Formula & Space group & Theory & Remark & Formation energy per atom [eV atom⁻¹] \\
\hline
AgZnCdAlS4 & I-4 & LDA & - & -0.8 \\
palladium platinum nickel boride (PdPtNi$_4$B$_2$) & Amm2 & HSE06 & doubtful: it relaxed to a cell whose proportions differ from the given one's by over 8% & -0.2 \\
RhKSeS & C2/m & LAK & doubtful: it includes the strain energy of another functional's geometry & -0.9 \\
intermetallic Ca$_2$RuZn$_6$ & P-3m1 & SG4 & doubtful: it includes the strain energy of another functional's geometry & -0.2 \\
CuI$_2$Cl & P2$_1$/m & PBEsol & - & -0.4 \\
intermetallic TiV$_6$Mo$_5$ & Cmmm & PET-OMat-S (machine-learned potential) & - & -0.1 \\
intermetallic LaZr$_2$Sn & Cmcm & r2SCAN & doubtful: it includes the strain energy of another functional's geometry & -0.5 \\
rhombohedral RhAg$_2$Cl$_6$ & R$\bar{3}$, rhombohedral & HSE06+D3(BJ) & doubtful: it includes the strain energy of another functional's geometry & -0.6 \\
Cu$_3$SbTe$_4$ & I-42m & HSE06 & doubtful: it includes the strain energy of another functional's geometry & -0.1 \\
Cd3O2S & Cc & r2SCAN & - & -1.0 \\
Zr$_3$Hf$_3$C$_2$P$_2$ & Cm & r2SCAN & - & -1.2 \\
Ag$_4$TeO$_4$S & P2$_1$3 & r2SCAN & - & -0.8 \\
intermetallic Ca$_4$CdAg$_3$ & Im-3m & PBEsol & - & -0.3 \\
In$_3$AlSbTe$_3$ & Immm & PET-MAD-S 1.6 (machine-learned potential) & - & -0.3 \\
intermetallic FeCo$_2$Pt$_5$Ni$_2$ & P4/mmm & BEEF-vdW & doubtful: it includes the strain energy of another functional's geometry & -0.1 \\
Ta3Nb3B8 & P-1 & HSE06 & - & -0.9 \\